Simulation summary

When MgN$_2$Sn [R3m] (at 7.5 GPa) is calculated with PET-OMAD-S (machine-learned potential), the volume is 13.3 Å³ per atom.